Task: estimate the optB88-vdW result for ordered Si0.5Ge0.5 (#156) (+1.6% biaxial strain in the (0001) plane).
Answer: energy relative to the unstrained cell 6.275 meV/atom and mean in-plane stress, positive in tension 2.758 GPa

Q: What does Stillinger-Weber (force field) give for Cd3ZnS2Se2 (Pm) (+2.4% biaxial strain in the (001) plane)?
A: The energy relative to the unstrained cell is 11.49 meV/atom and the mean in-plane stress, positive in tension is 3.009 GPa.

Q: What does PET-OMAD-S (machine-learned potential) give for Ga2Mo2HfSc (#38) (+3% uniaxial strain along [010])?
A: The energy relative to the unstrained cell is 7.322 meV/atom and the uniaxial stress, positive in tension is 4.534 GPa.

Task: estimate the PET-OMAD-S (machine-learned potential) result for CaF2-type platinum dialuminide (+2% biaxial strain in the (001) plane).
Answer: energy relative to the unstrained cell 6.901 meV/atom and mean in-plane stress, positive in tension 3.117 GPa

Task: estimate the Stillinger-Weber (force field) result for Cd8SSe4Te3 (#156) (-0.5% biaxial strain in the (0001) plane).
Answer: energy relative to the unstrained cell 0.432 meV/atom and mean in-plane stress, positive in tension -0.478 GPa

Q: What does GGA-PBE give for Mg3Al2N4 (C2/c) (+3% biaxial strain in the (100) plane, other dimensions held)?
A: The energy relative to the unstrained cell is 19.34 meV/atom and the mean in-plane stress, positive in tension is 8.715 GPa.

Q: What does non-SCC DFTB (tight binding) give for α-quartz silica (#154) (+0.8% biaxial strain in the (0001) plane)?
A: The energy relative to the unstrained cell is 0.367 meV/atom and the mean in-plane stress, positive in tension is 0.593 GPa.

Q: What does PET-OMat-S (machine-learned potential) give for W7Mo (P-4m2) (+1.5% uniaxial strain along [110])?
A: The energy relative to the unstrained cell is 3.295 meV/atom and the uniaxial stress, positive in tension is 4.236 GPa.

Task: estimate the MACE-MPA-0 (machine-learned potential) result for Ni5Gd (#191) (-1.5% uniaxial strain along [11-20]).
Answer: energy relative to the unstrained cell 1.740 meV/atom and uniaxial stress, positive in tension -2.711 GPa

Q: What does GGA-PBE give for ordered Sn0.5Ge0.5Se (#166) (-1.2% biaxial strain in the (0001) plane)?
A: The energy relative to the unstrained cell is 2.045 meV/atom and the mean in-plane stress, positive in tension is -1.065 GPa.

Task: estimate the PET-OMat-S (machine-learned potential) result for Al4GaYN6 (#8) (+1% biaxial strain in the (001) plane).
Answer: energy relative to the unstrained cell 2.305 meV/atom and mean in-plane stress, positive in tension 3.127 GPa

Q: What does MACE-MPA-0+D3(BJ) (machine-learned potential) give for BST50 (#8) (-2% biaxial strain in the (001) plane)?
A: The energy relative to the unstrained cell is 6.049 meV/atom and the mean in-plane stress, positive in tension is -4.585 GPa.